the gas-phase reaction Y(OiPr)3 + NH3 → Y(NH2)(OiPr)2 + iPrOH / transition-state theory on CCSD(T)//PBE0-D3(BJ) (remark: not checked against measurements; the saddle lies below the separated products; the reactants first form a complex; the barrier from the reactants' complex may be much higher) / log10 of the rate per molecule in s⁻¹ under 100 Pa of the co-reactant (200 °C) -1.1 / log10 of the rate per molecule in s⁻¹ under 100 Pa of the co-reactant (300 °C) 0.6 / log10 of the rate per molecule in s⁻¹ under 100 Pa of the co-reactant (400 °C) 1.7